Q: What does PBEsol give for HfV<sub>2</sub>N (P4/nmm)?
A: The bulk modulus is 228 GPa.

Task: estimate the r²SCAN result for ScNbO<sub>4</sub> (I4<sub>1</sub>/a).
Answer: mean electron effective mass 1.84 m_e

Task: estimate the HSE06 result for Cs<sub>2</sub>PbF<sub>2</sub>Br<sub>4</sub> (C2/m).
Answer: computed band gap 2.39 eV

Task: estimate the LDA result for GaAl2N2As (P3m1) (remark: doubtful: it includes the strain energy of another functional's geometry).
Answer: formation energy -0.78 eV/atom

Q: What does PET-OMat-S (machine-learned potential) give for Rh<sub>3</sub>NiCu<sub>2</sub> (P4mm)?
A: The formation energy is 0.05 eV/atom.

Q: What does HSE06 give for Cs2LiNF6 (Fm-3m)?
A: The computed band gap is 4.11 eV.

Q: What does r²SCAN give for Mo<sub>2</sub>Au (I4/mmm)?
A: The formation energy is 0.28 eV/atom.

Task: estimate the TM result for BiAs<sub>5</sub>Se<sub>6</sub>Te<sub>3</sub> (P3m1) (remark: doubtful: it includes the strain energy of another functional's geometry).
Answer: formation energy -0.07 eV/atom

Task: estimate the SevenNet-l3i5 (machine-learned potential) result for CuZnAlSe<sub>3</sub> (Cm).
Answer: formation energy -0.66 eV/atom

Q: What does MS-PBEl give for Zr2GeAsTe2 (P-4m2)?
A: The reflectance at 589 nm is 51.37 %, the refractive index at 589 nm is 4.181, the extinction coefficient at 589 nm is 2.747, the refractive index at 193 nm is 1.277 and the extinction coefficient at 193 nm is 2.659.

Q: What does r2SCAN+rVV10 give for GeAsS<sub>3</sub> (C2/m) (on the lattice of SiAsS3)?
A: The hole mass (harmonic mean over directions) is 0.965 m_e and the median energy of the optical transitions is 4.292 eV.

Q: What does MACE-MPA-0 (machine-learned potential) give for Ti<sub>3</sub>Ni<sub>4</sub> (I4/mmm)?
A: The formation energy is -0.35 eV/atom.